1. polar orthorhombic (Pca21) HfO$_{2}$ with Y on 6.25% of the cation sites and compensating vacancies on 1.56% of the O sites, (111) thin film under +3% epitaxial strain, equal biaxial, one Hf$_{30}$Y$_{2}$O$_{63}$ SQS supercell, single-domain, Cartesian 1 along the longest lattice vector of the polar cell, 3 along +P with fluorite as the zero of polarization: r2SCAN+rVV10 clamped-ion elastic constant C33 423 GPa